Simulation summary

GGA-PBEsol predicts that O hopping between interstitial positions in zinc-blende BAs (path: the lowest for long-range travel, charge 0) (remark: not checked against measurements) has a lowest principal value of the saddle's elastic dipole less the ground state's orientation average (positive if it expands the crystal) of -17.0 eV, a middle principal value of the saddle's elastic dipole less the ground state's orientation average (positive if it expands the crystal) of -0.8 eV and a highest principal value of the saddle's elastic dipole less the ground state's orientation average (positive if it expands the crystal) of 12.6 eV.

rev-vdW-DF2 gives CH3 adlayer on the Al/Rh-terminated RhAl(110) surface (supercell area of 1.01 nm²) (remark: not checked against measurements; a forced packing, past saturation) a mean adsorption energy per adsorbate (negative if bound) (11.9 per nm²) of -1.29 eV.

r2SCAN+rVV10 gives the reaction Ru(tmm)(CO)3 → Ru(tmm)(CO)2* + CO (Ru(tmm)(CO)3 = tricarbonyl(trimethylenemethane)ruthenium) at a full inhibitor layer of butylphosphonic acid (bound by BuPO3H2 + OH* → PC4H10O3* + H2O; 0.7 per nm²) on methylated amorphous SiO2 with 2.8 Si-CH3/nm² and 1.4 OH/nm² (model of SiOCH) (surface cell area 1.45 nm²) (remark: one patch of a glass that a learned potential made; the slab may have a lower form) a reacting Ru-O distance at the transition state of 3.02 Å and a reacting Ru-C distance at the transition state of 3.18 Å.

optB88-vdW//r2SCAN+rVV10 predicts that the reaction Ru(dmbd)(CO)3 → Ru(dmbd)(CO)2* + CO* (Ru(dmbd)(CO)3 = tricarbonyl(2,3-dimethylbutadiene)ruthenium) at a full inhibitor layer of ethanol (bound by EtOH → C2H5O* + ½ H2; 6.7 per nm²), less one molecule per cell, on bare TiN(100) (1.78 nm² cell) (remark: not checked against measurements) has a transition-state energy (relative to the separated reactants) of 1.17 eV, a shift of the transition-state energy by the inhibitor (inhibited less uninhibited surface, each at its best site) of 2.01 eV and a reaction energy (from the separated reactants to the adsorbed products) of 0.15 eV.

transition-state theory on optB88-vdW//r2SCAN+rVV10 (no better than guessing on published processes) gives the initial uptake of tricarbonyl(trimethylenemethane)ruthenium after the inhibitor butanethiol (100 Pa; a full layer wherever it stays) on bare TiN(100) versus amorphous SiO2 with 4.1 OH per nm² (precursor at 10 Pa) (remark: r2SCAN+rVV10 missed its lab check on sticking probabilities; first steps on ideal surfaces, not a film's selectivity; one patch of a glass that a learned potential made; the reference surface relaxed to a lower form; the slab has a lower form; this approach missed its lab check on selectivity; uptake on TiN(100) may be too low) a log10 of the uptake rate on TiN(100) over that on SiO2 (150 °C) of -58.0.

scalar-relativistic PBE0 gives an isolated Zn⁰–La⁰ atom pair (zero of energy at infinitely separated atoms, lowest electronic state obtained) (remark: not checked against measurements) an interaction energy (2.2 Å apart) of 1.358 eV, an interaction energy (2.4 Å apart) of 0.269 eV and an interaction energy (2.6 Å apart) of -0.238 eV.

r2SCAN+rVV10 predicts that a 180° ferroelectric domain wall lying in the (31-40) plane of wurtzite BN (IDB*-type boundary kinked every 3½ cells, advancing by displacement of its kinks, biaxially strained by +4% in the plane normal to the polar axis) has a mean bond length of B (inside a domain) of 1.603 Å, a mean bond length of B (at the wall) of 1.598 Å and a mean bond length of B (at the moving wall's transition state) of 1.595 Å.

HSE06 on r2SCAN geometries gives a Zn atom (bonded to 4 O; 3.92 Å from the defect) at an O vacancy (charge +2; the missing O was bonded to 1 In and 3 Zn; nearest metals Zn at 2.0 Å, Zn at 2.1 Å, In at 2.3 Å, Zn at 2.6 Å and In at 3.2 Å) in amorphous form of InGaZnO4 (remark: such values missed their lab check; a learned potential made the glass) a quadrupole coupling C_Q of ⁶⁷Zn of 29.3 MHz.

harmonic transition-state theory on rev-vdW-DF2 predicts that SiCl2N(CH3)2* → N(CH3)2* + SiCl2* on Si-terminated tetragonal MoSi2(112) (remark: this method missed its lab check on barriers) has a log10 of the forward rate constant in s⁻¹ (200 °C) of 9.2, a log10 of the forward rate constant in s⁻¹ (300 °C) of 9.9, a log10 of the forward rate constant in s⁻¹ (400 °C) of 10.4 and a log10 of the backward rate constant in s⁻¹ (300 °C, per site at unit coverages) of 9.9.

ωB97M-V//ωB97X-D3(BJ) predicts that gaseous ZrCpCl2 (name: dichloro(cyclopentadienyl)zirconium) (remark: a ground state's spin is unsure) has a Zr 4d share of the extra electron's orbital in the relaxed anion of 71 %, a C 2p share of the extra electron's orbital in the relaxed anion of 15 %, a Cl 3p share of the extra electron's orbital in the relaxed anion of 8 %, a share of the extra electron's orbital in the relaxed anion that lies outside the free atoms' occupied shells of 5 % and a root-mean-square radius of the extra electron's orbital in the relaxed anion of 1.8 Å.

HSE06 on r2SCAN geometries gives an O atom (bonded to 2 In and 1 Ga; 2.37 Å from the defect) at interstitial H (charge -1; as a hydroxyl; nearest metals Zn at 2.5 Å, Ga at 2.5 Å, In at 2.7 Å, In at 2.8 Å and Ga at 3.0 Å) in In-Ga-Zn oxide (amorphous, 3:2:1 metal atomic ratio) (remark: such values missed their lab check; a learned potential made the glass; metals trap two of the electrons, and in HSE06 such forms are almost never as stable as charge +1) a quadrupole coupling C_Q of ¹⁷O of 5.48 MHz.

r2SCAN+rVV10 gives single Sn atom on free-standing monolayer 1H-MoS2 with a V_MoS3 vacancy complex (one Mo and three neighbouring S, cut from the upper face) (landing site for approach from below) a Bader charge of Sn of 0.70 e, a Hirshfeld moment of Sn of 0.00 μB, a net spin moment of 0 μB, a shortest Sn-S distance of 2.67 Å and a shortest Sn-Mo distance of 3.19 Å.